DFT results

At the r²SCAN level, Ti₂CF₂ MXene shows a volumetric mass density of 4.22 g/cm³, an E_coh of 6.16 eV/atom and a D(E_F) of 0.394 per eV per atom. According to r²SCAN, β-zinc(II) oxalate has a volumetric mass density of 3.50 g/cm³, an energy above the convex hull of competing phases of 81 meV per atom and an E_coh of 5.34 eV/atom. According to r2SCAN+rVV10, Mg₂Sn₂As₃P (C2, #5) has a volumetric mass density of 4.21 g/cm³, an energy above the convex hull of competing phases of 2 meV per atom and an E_coh of 3.31 eV/atom. According to r²SCAN, Cs2PtC2H2 (C2/m) has a volumetric mass density of 5.27 g/cm³ and an E_coh of 4.05 eV/atom. According to r2SCAN+rVV10, InBr (indium monobromide) (Cmcm, #63) has a volumetric mass density of 5.20 g/cm³, an energy above the convex hull of competing phases of -19 meV per atom and an E_coh of 2.81 eV/atom. Experiment gives it a density of 4.96 g/cm³ (orthorhombic, 298 K). According to r²SCAN, SrAg₂ (Imma, #74) has a volumetric mass density of 6.58 g/cm³, an energy above the convex hull of competing phases of -43 meV per atom, an E_coh of 2.80 eV/atom and a D(E_F) of 0.35 per eV per atom. At the r²SCAN level, Nb₅₄F (P-4m2, #115) (ISPIN = 1) shows a volumetric mass density of 8.48 g/cm³, an E_coh of 6.36 eV/atom and a D(E_F) of 1.326 per eV per atom. According to r²SCAN, rutile SnO2 (P42/mnm) has a volumetric mass density of 6.90 g/cm³ and an E_coh of 4.85 eV/atom. Measurements on SnO2 (P42/mnm) find a density of 7 g/cm³ (cassiterite, synthetic) and a cohesive energy of 330 kcal/mol (rutile).